First-principles data

At the r²SCAN+rVV10 level, Tl5Mg3Br12 (P-62m, No. 189) shows a density of states at the Fermi level of 0.31 per eV per atom. At the r2SCAN level, LaCrAl11 (C2/m, No. 12) shows a density of states at the Fermi level of 0.41 per eV per atom. According to r2SCAN, Y2Co3Si (P63/mmc) has a density of states at the Fermi level of 0.51 per eV per atom. According to r2SCAN, Mn2Pd4GaSn (R-3m, No. 166) has a density of states at the Fermi level of 0.34 per eV per atom.